compound	space group	case	functional	remark	result
triclinic intermetallic La$_4$Pd$_7$Au	P$\bar{1}$	197Au Mössbauer effect	DFT-r2SCAN	-	quadrupole splitting (Au) -3.91 mm/s; field gradient Vzz (Au) -36.3 ×10²¹ V/m²; field gradient's asymmetry (Au) 0.29
Cm B4C(010) on C2/m As2Te3(100)	-	-	r²SCAN+rVV10	-	work of separation 1.04 J/m²; interface dipole 0.47 eV
BaIr3Si2	P6/mmm	-	DFT-r2SCAN	-	field gradient Vzz (Ir) 6.02 ×10²¹ V/m²; field gradient's asymmetry (Ir) 0.44
CaBi2O6	P-31m	holes	HSE06+SOC	The holes are so heavy that they may hop rather than move in bands, which the calculation assumes	Seebeck coefficient at 600 K (doping 1e+18 per cm³) 875 μV/K; Seebeck coefficient at 600 K (doping 1e+19 per cm³) 677 μV/K; Seebeck coefficient at 600 K (doping 1e+20 per cm³) 479 μV/K; Seebeck coefficient at 600 K (doping 1e+21 per cm³) 283 μV/K
orthorhombic Na$_3$AuH$_4$ (sodium gold hydride)	Pmn2$_1$	197Au Mössbauer effect	DFT-r2SCAN	-	quadrupole splitting (Au) -1.05 mm/s; field gradient Vzz (Au) -8.79 ×10²¹ V/m²; field gradient's asymmetry (Au) 0.89
Zr5Pt	P4/mmm	-	DFT-r2SCAN	-	field gradient Vzz (Pt) -21.1 ×10²¹ V/m²; field gradient's asymmetry (Pt) 0.00
Sr4Ta3VO12	Im-3m	-	DFT-r2SCAN	-	Curie temperature 327 K; mean field temperature 408 K; Curie Weiss temperature 408 K
rhombohedral TlZr$_2$P$_3$O$_{12}$	R$\bar{3}$c	temp. 300 K	DFT-r2SCAN	-	lattice thermal conductivity (c) 1.6 W/(m K)
KTP-type KSnO$_5$P	-	$\mathrm{N_{O}}$ center, 4a (0.01, 0.49, 0.42), allowed μ$_i$ giving the lowest defect ΔH$_f$	r²SCAN with HSE06 band edges	-	formation energy with Fermi level at valence band top (charge +2) 0.43 eV
TaNb2Sn	P42/mmc	-	DFT-r2SCAN	-	lowest plasmon 18.80 eV; width of hyperbolic range 0.00 eV
γ-Ge3N4	Fd-3m	interstitial N	r²SCAN with HSE06 band edges	further charges may be stable	zero phonon line (hole capture at charge 0) 1.75 eV; relaxation energy (hole capture at charge 0) 0.78 eV; mean phonon energy (hole capture at charge 0) 83 meV; classical barrier to nonradiative capture (hole capture at charge 0) 0.30 eV; emission peak if radiative (hole capture at charge 0) 0.97 eV; emission width at 300 K (hole capture at charge 0) 0.62 eV
SnO$_2$(100) [P4$_2$/mnm]/SiO$_2$(10$\bar{1}$0) [P3$_2$21]	-	-	r²SCAN+rVV10 with HSE06 band edges	-	valence offset (film less substrate) 0.46 eV; conduction offset (film less substrate) -4.55 eV
tetragonal Li$_4$SrN$_2$ (lithium strontium nitride)	I4$_1$/amd	CB electrons	r²SCAN+SOC	-	highest power factor over relaxation time (300 K) 4.1 ×10¹⁰ W/(m K² s)
tetragonal Fe$_2$TeO$_6$	P4$_2$/mnm	-	r²SCAN+SOC	-	orbital moments (spins along c, Fe) 0.016 μB; orbital moments (spins along a, Fe) 0.015 μB
cubic Cr$_4$SnSe$_8$ (chromium tin selenide)	F$\bar{4}$3m	-	DFT-r2SCAN	-	spin polarisation at Fermi level 97 %
orthorhombic intermetallic Nb$_3$V	Cmcm	-	DFT-r2SCAN	-	Curie Weiss temperature -189 K
tetragonal intermetallic V$_2$Os$_2$Al	I4/mmm	-	DFT-r2SCAN	-	field gradient Vzz (Os) -3.90 ×10²¹ V/m²; field gradient's asymmetry (Os) 0.00
InAs (indium arsenide)	-	$\mathrm{Cr_{i}}$ center	DFT-HSE06	further charges may be stable	transition level above valence band (+2/+1) 0.01 eV; transition level below conduction band (+2/+1) 0.42 eV
triclinic AuCsSiH$_6$	P1	-	DFT-r2SCAN	-	field gradient Vzz (Au) -100 ×10²¹ V/m²; field gradient's asymmetry (Au) 0.03
triclinic AlNaSi$_3$O$_8$	P$\bar{1}$	temp. 300 K	DFT-r2SCAN	-	frequency below which heat is carried in 100 nm grains (50%) 159 cm-1
monoclinic Ag$_3$MnF$_7$ (silver manganese fluoride)	Cm	-	r²SCAN+U shifted to the HSE06 gap	-	direct absorption at 589 nm 16 per μm
hexagonal Zr$_2$N$_2$Se	P6$_3$/mmc	-	HSE06+SOC	-	undoped conductivity over relaxation time (a, 600 K) 0.00010 ×10¹⁸ per Ω m s; undoped conductivity over relaxation time (a, 900 K) 0.0076 ×10¹⁸ per Ω m s; undoped conductivity over relaxation time (c, 600 K) 5.8e-05 ×10¹⁸ per Ω m s; undoped conductivity over relaxation time (c, 900 K) 0.0038 ×10¹⁸ per Ω m s
I23 Bi12SiO20(110) on Pmc21 ScAlN2(110) [wurtzite (10-10)]	-	-	r²SCAN+rVV10 with HSE06 band edges	-	conduction offset (film less substrate) -1.64 eV
hexagonal K$_6$MnTe$_4$ (potassium manganese telluride)	P6$_3$mc	-	r²SCAN+SOC	-	orbital moments (spins along c, Mn) 0.027 μB; orbital moments (spins along a, Mn) 0.026 μB
zinc-blende GeSi	-	$\mathrm{Y_{Ge}}$ center	DD-RSH-CAM	-	transition level above valence band (+1/0) 0.18 eV; transition level below conduction band (+1/0) 0.83 eV; transition level above valence band (0/-1) 0.24 eV; transition level below conduction band (0/-1) 0.77 eV
hexagonal Ba$_3$Te$_2$O$_9$	P6$_3$/mmc	$\mathrm{La_{Ba}}$ center, 2c site (1/3, 2/3, 0.25), most favorable growth conditions for the defect	r²SCAN with HSE06 band edges	-	formation energy with Fermi level in mid gap 0.36 eV
rhombohedral Bi$_6$GeTe$_{10}$	R$\bar{3}$m	-	r²SCAN+rVV10	-	mean phonon frequency (Bi) 69 cm-1; mean phonon frequency (Ge) 83 cm-1; mean phonon frequency (Te) 92 cm-1
monoclinic fergusonite NbLuO$_4$	-	$\mathrm{Mg_{Lu}}$ center, in the growth regime where the defect forms most readily	r²SCAN with HSE06 band edges	-	formation energy with Fermi level in mid gap 0.64 eV
monoclinic Mn$_2$HfTe$_4$ (manganese hafnium telluride)	C2/m	-	DFT-r2SCAN	-	slowest magnon speed 5.5 km/s
tetragonal AlAu$_2$Cu$_2$MgSc$_2$	P$\bar{4}$m2	-	DFT-r2SCAN	-	field gradient Vzz (Au) 5.72 ×10²¹ V/m²; field gradient's asymmetry (Au) 0.43; quadrupole coupling size (Au) 75.7 MHz; highest NQR line (Au) 39.0 MHz
cubic Ba$_2$LaPtO$_6$ (barium lanthanum platinum oxide)	Fm$\bar{3}$m	-	DFT-HSE06	-	theoretical band gap 0.49 eV
orthorhombic MgSiN$_2$	Pna2$_1$	-	DFT-r2SCAN	-	powder d 1.00 pm/V; largest d with pump and harmonic polarised alike 1.56 pm/V; Miller ratio 0.034 pm/V